DFT results

| Formula | Space group | Theory | Result |
|---|---|---|---|
| Ta₂Nb₄Si₅ | Ibam | r²SCAN | average Ta Bader charge 0.76 e; average Nb Bader charge 0.89 e; average Si Bader charge -1.02 e |
| UFeB₄ | Pbam | r²SCAN | average U Bader charge 1.70 e; average Fe Bader charge 0.44 e; average B Bader charge -0.53 e |